Simulation summary

When monoclinic TaNbO5 [Cm] is calculated with r2SCAN+D4, the εs is 25.5. We ran DFT (PBEsol) on hexagonal Ti2SiC [P6_3/mmc] and found that its magnetic moment per atom is 0.00 μB/atom. When rhombohedral Ca2BN2I [R-3m] is calculated with r2SCAN meta-GGA, the magnetic moment per atom is 0.00 μB/atom. When cubic MnCoRhGe [F-43m] is calculated with r2SCAN meta-GGA, the cell volume per atom is 12.8 Å³ per atom. We ran DFT (PBEsol) on hexagonal CaAs [P-62m] and found that its magnetic moment per atom is 0.00 μB/atom. We ran r2SCAN+rVV10 on BaV2O6 [C2/m] and found that its volumetric mass density is 4.61 g cm⁻³ and its crystal binding energy relative to isolated atoms is 6.05 eV/atom. When rhombohedral GaS [R-3m] is calculated with vdW-DF-cx, the E_f is -0.67 eV/atom. When GaS (P63/mmc) is measured, the formation enthalpy is -194.1 kJ/mol, or -1.006 eV/atom (298 K). We ran r2SCAN, of the electrons alone, at long wavelengths on tetragonal InTiNbO6 [P4_2nm] and found that its optical refractive index is 2.407 and its linear birefringence is 0.084. We ran GW (G₀W₀@r2SCAN) on hexagonal ordered Sr0.5Ca0.5As [P-62m] (start: r²SCAN) and found that its calculated Eg is 1.04 eV. We ran r2SCAN+rVV10 on orthorhombic LiAgO2 [Pnma] and found that its cell volume per atom is 12.5 Å³ per atom. We ran r2SCAN meta-GGA on AgReO4 [P3121] and found that its magnetic moment per atom is 0.00 μB/atom. When rhombohedral NaTlO2 [R-3m] is calculated with r2SCAN meta-GGA, the G-modulus is 44 GPa and the Young modulus is 113 GPa.